{"compound": "EuKNaNbO5", "space_group": "P4/nmm", "system": "(100) surface, film thickness 5.6 Å", "method": "HSEsol", "ionization energy [eV]": 6.12}
{"compound": "ordered Cd0.6Hg0.4Se0.4Te0.6", "space_group": "Cm", "system": "(010) surface, film thickness 4.5 Å", "method": "DFT-r2SCAN", "ionization energy [eV]": 5.60}
{"compound": "AcMgO6Re", "space_group": "P312", "system": "(11-20) surface, film thickness 7.9 Å", "method": "revTPSS", "ionization energy [eV]": 6.33}
{"compound": "BiLaO3", "space_group": "P2_1/c", "system": "(010) surface, film thickness 6.3 Å", "method": "HISS+SOC", "ionization energy [eV]": 5.97}
{"compound": "ordered Cs0.5Rb0.5LaO2", "space_group": "P-6m2", "system": "(11-20) surface, film thickness 7.4 Å", "method": "HSEsol", "ionization energy [eV]": 3.46}
{"compound": "SbSeO", "space_group": "C2", "system": "sheet, 4 layers", "method": "DFT-PBEsol", "ionization energy [eV]": 4.69}
{"compound": "ordered In1.5Al0.5O3", "space_group": "P-6m2", "system": "(11-20) surface, film thickness 3.4 Å", "method": "r2SCAN+rVV10", "ionization energy [eV]": 6.82}
{"compound": "In2Al2NP3", "space_group": "P3m1", "system": "(11-20) surface, 9.6 Å film", "method": "DFT (LDA)", "ionization energy [eV]": 5.45}